the reaction Ir(EtCp)(chd)(g) + 13 HCOOH(g) → Ir(s) + 26 CO(g) + 43/2 H2(g) (chd: 1,3-cyclohexadiene) was studied in CCSD(T) with measured sublimation enthalpies, where its ΔrH(298 K) equals 18.72 eV. Within ωB97M-V with measured sublimation enthalpies, the reaction Ru(tmm)(CO)3(g) + 11 H2O(g) → Ru(s) + 7 CO2(g) + 14 H2(g) (tmm: trimethylenemethane) (remark: this method missed its lab check) is found to have a ΔrH(298 K) of 2.86 eV. Within ωB97M(2) with measured sublimation enthalpies and rev-vdW-DF2's formation energy of the solid, the reaction Ta(CH3O)5(g) + 2 SiH3CH3(g) → TaSi2(s) + 5 CO(g) + 19/2 H2(g) + 2 CH4(g) (remark: the same calculation in ωB97M-V missed its lab check) is found to have a ΔrH(298 K) of 6.81 eV. the reaction Mo(CO)6(g) + 3 H2O2(g) → Mo(s) + 3 CO2(g) + 3 CO(g) + 3 H2O(g) was studied in CCSD(T) with measured sublimation enthalpies, where its ΔrH(298 K) equals -9.42 eV.